First-principles data

r2SCAN meta-GGA predicts that Ca<sub>2</sub>PdC<sub>3</sub> (P-3m1) has a heat of formation of -0.25 eV/atom.

r2SCAN+U gives La<sub>2</sub>CoGaO<sub>6</sub> (R-3) a heat of formation of -2.80 eV/atom.

r2SCAN+rVV10 gives RbInO<sub>2</sub> (P6<sub>3</sub>/mmc) a heat of formation of -1.81 eV/atom.

r2SCAN, of the electrons alone gives Na<sub>3</sub>BN<sub>2</sub> (C2/m) a n<sub>max</sub> − n<sub>min</sub> of 0.208 and an optical refractive index of 1.773.